crystal  symmetry  case  method  result
β-BaZn2As2  I4/mmm  start: PBEsol  G₀W₀@PBEsol  Z(EF) from PBEsol-based G0W0 0.729; G0W0/PBEsol relative band narrowing at EF -30 %; PBEsol+G0W0 occupied QP bandwidth 5.76 eV
Cd(OH)Cl  P63mc  -  r²SCAN+D4  wavenumber of the lowest optical phonon at the Γ point 38 cm⁻¹; ω_max(Γ) with LO–TO splitting 3731 cm⁻¹; out-of-plane static dielectric constant 5.88
Ra2Si  Pnma  (010) surface plane  r²SCAN  surface energy 0.4 J m-2
Ba2IrZn  R3m  -  the Boltzmann equation for a metal (r²SCAN, scaled by Ziman's formula, with PBEsol's spin-orbit correction)  r2SCAN Ziman electron-phonon resistivity at 77 K, SOC-corrected where applicable 12.74 μΩ·cm